DFT results

crystal, symmetry, functional, result
Zr3Cu2AuAl3, P-62m, DFT-LDA, DOS within ~0.2 eV of EF 0.386 states/eV per atom
Zn₂Ca₃P₄, C2/m, r2SCAN meta-GGA, cell parameter a 15.06 Å; b 4.047 Å; lattice parameter c 6.513 Å; crystallographic density Dx 3.406 g cm⁻³; ⟨dNN⟩ 2.557 Å; conventional unit cell angle β 113.0 deg